Calculated properties

[RPBE] a single Fe adatom on Co(0001): distance to the closest Co atom at the transition state for the easiest surface hop = 2.26 Å, adatom height at the transition state of the easiest hop, relative to the clean surface's outermost atom = 1.79 Å, Bader charge at the transition state of the lowest-barrier hop = 0.24 e, adatom local spin magnetic moment, magnitude, by Hirshfeld analysis at the saddle of the minimum-barrier hop = 3.23 μ_B